First-principles data

At the RPBE level, cubic Ru (space group Fm3̄m) (uniaxial strain ⊥ (111), zero transverse strain) (remark: past the first instability in r2SCAN) shows a true axial stress σ_t under 6% tensile strain of 28.0 GPa, a true axial stress σ_t under 9% tensile strain of 36.8 GPa, a true axial stress σ_t under 12% tensile strain of 42.7 GPa, a true axial stress σ_t under 15% tensile strain of 46.2 GPa, a true axial stress σ_t under 18% tensile strain of 47.7 GPa and a true axial stress σ_t under 21% tensile strain of 47.6 GPa. According to PBEsol, an ordered alloy with Au substituting for 1 of 16 W atoms in W (space group Im3̄m) (uncharged W₁₅Au ordered cell, symmetry Pm-3m, pulled along [100] under uniaxial stress) has a true axial stress σ_t under 1% tensile strain of 3.26 GPa, a true axial stress σ_t under 2.5% tensile strain of 7.64 GPa, a true axial stress σ_t under 5% tensile strain of 13.7 GPa, a true axial stress σ_t under 7.5% tensile strain of 18.0 GPa, a true axial stress σ_t under 8.8% tensile strain of 19.3 GPa and a true axial stress σ_t under 10% tensile strain of 19.9 GPa.